| Compound | System | Functional | Remark | Result |
|---|---|---|---|---|
| alpha-cristobalite SiO2 (101) surface carrying 4.9 × 10¹⁴ single silanols/cm² | band of the Hf-O stretch of OH bonded to Hf (mixed with the Hf-O stretch of O bonded to two Hf; skeletal bend at Hf bonded to five O; one mode per cell) at the reacting site after the step Hf-O-H* + HfCl4 → Hf-O-HfCl3* + HCl (earlier: HfCl4 binds at O-H and loses Cl as HCl, then H2O replaces the grafted group's Cl with OH, releasing HCl (three times)), supercell cross-section 1.6 nm² | r²SCAN+rVV10 | such values missed their lab check in r2SCAN+rVV10; the product may have lower forms | harmonic normal-mode frequency 643 cm^-1; harmonic wavenumber with deuterium substituted for hydrogen 626 cm^-1 |
| amorphous InGaZnO4 quenched at 270 K/ps | O atom (neighbours Ga at 1.94 Å (which has 4 O), Zn at 2.03 Å (5 O), Ga at 2.04 Å (5 O), Zn at 2.07 Å (4 O); 2.33 Å from the defect) at interstitial H (charge 0; as H on metal; nearest metals Zn at 1.7 Å, In at 2.1 Å, Ga at 2.7 Å, Zn at 2.8 Å and Ga at 3.0 Å) | r2SCAN | a learned potential made the glass; the structure isn't a minimum in HSE06; this form is never the stable one in HSE06 | A_iso(¹⁷O) -29.4 MHz; smallest-magnitude ¹⁷O A-tensor principal component -7.6 MHz; intermediate-magnitude ¹⁷O A-tensor principal component -7.7 MHz; largest-magnitude principal value of the ¹⁷O hyperfine tensor -72.8 MHz |